polar orthorhombic (Pca21) ZrO2 with Al on 6.25% of the cation sites and compensating vacancies on 1.56% of the O sites, (001) film at -2% biaxial strain, one quasi-random Zr30Al2O63 cell, uniform polarization reversal through the tetragonal structure; r2SCAN+rVV10 (remark: not checked against measurements); ferroelectric switching barrier 51.2 meV per formula unit; relative energy of the reversed state (initial state = 0, dopants not redistributed) 43.6 meV per formula unit; P_s = ΔP/2 along the c axis 50.0 μC/cm2
an O vacancy holding one H in amorphous In-Ga-Zn oxide (In:Ga:Zn = 1:1:2), mean over sites; HSE06 (remark: a learned potential made the glass; not checked against measurements); ΔE_r per H, empty vacancy (charge 0) + H2(g) → filled vacancy (charge +1), Fermi level at the conduction-band minimum, negative = exothermic -0.20 eV; ΔE_r per H, empty vacancy (charge +2) + H2(g) → filled vacancy (charge +1), Fermi level at the conduction-band minimum, negative = exothermic -0.56 eV
cubic cobalt silicide CoSi2 (space group No. 225), freestanding (111) thin film (t = 0.92 nm), 9 atomic layers, both faces Si-terminated and cut 0.77 Å above the next Co layer, 300 K, current along [1-21]; PBEsol on rescaled r2SCAN geometries (remark: not checked against measurements); ballistic-limit G/W 11.6 G₀/nm; Sharvin conductance per unit cross section G_Sh/A 0.981 ×10¹⁵ S/m²; ballistic conductance per unit area normalised by its bulk value 1.20; fraction of bulk conductivity at the same constant scattering time 0.734
gas-phase reaction e + ZnCl2(C2H4) → ZnCl(C2H4) + Cl⁺ + 2e; CCSD(T)//ωB97X-D3(BJ) (remark: not checked against measurements); E_th (thermochemical, 0 K) 17.20 eV